Simulation summary

At the PBE level, a two-dimensional structure of BiSbSeTe₂ (ε_biax = +4% in plane) shows a m_e* of 0.09 m_0. According to PBEsol, ordered Sc₀.₄In₀.₂Al₀.₄N (Immm) (under 1.5 GPa pressure) has a maximum distance from N to its first-shell neighbors of 2.269 Å and a relative volume change of -0.679 %. According to PET-OMat-S (machine-learned potential), TaSiC2 (P63mc) (remark: without LO-TO splitting) has a highest-frequency Γ mode without LO–TO splitting of 714 cm-1. According to PBEsol, La₂Ni₂GaAs (lanthanum nickel gallium arsenide) (Imm2) (+1.5% (001) biaxial strain) has an a-axis lattice constant of 4.149 Å, a lattice parameter b of 4.184 Å, a lattice constant c of 14.25 Å, a crystallographic density D_x of 7.247 g/cm³, an average nearest-neighbor distance of 2.623 Å and a min. Ga–1NN distance of 2.402 Å. According to SevenNet-0 (machine-learned potential), CrB-type YSi has a V/N of 22 Å^3/atom. According to PBE, ordered Mg₀.₅Zn₀.₅O (Pmn2₁) ((001) in-plane biaxial strain of +1.6%, no out-of-plane cell relaxation) has a ΔE vs. the undeformed cell of 5.192 meV atom⁻¹ and a mean in-plane stress σ_∥ (positive = tensile) of 4.322 GPa. At the PBE+D3(BJ) level, SnO₂ (tin oxide) (P6₃mc) (+3% (0001) biaxial strain) (remark: doubtful) shows a calculated E_g^dir of 0.937 eV. In experiments on unstrained SnO2 (tetragonal, P42/mnm), the band gap is 3.6 eV. According to PBEsol, intermetallic SrMgCuBi₂ (P3m1) has a V/N of 29 Å^3/atom. According to PBE+U, SrMn₃Ir₄O₁₂ (strontium manganese iridium oxide) (Im-3) has a V/N of 11 Å^3/atom. According to PBEsol, RbLiF2 (C2/c) (+2.4% uniaxial strain along [100]) (remark: doubtful) has a hole effective mass (harmonic mean over directions) of 5.584 m_0. At the RPBE level, Li₂PdO₂ (lithium palladium oxide) (Immm) (+3% (100) biaxial strain) shows a lowest zone-center optical phonon frequency (negative if imaginary) of 205.4 cm-1. At the PBE level, TiMoCN (P3m1) ([0001] axis strained uniaxially by +1%) shows a density of electronic states g(E) within roughly 0.2 eV on either side of the Fermi level of 0.896 states/eV per atom, an average electron speed at the Fermi level of 2.575 10⁵ m/s, a ΔE vs. the undeformed cell of 1.274 meV atom⁻¹ and a σ_uniaxial (tensile > 0) of 3.858 GPa.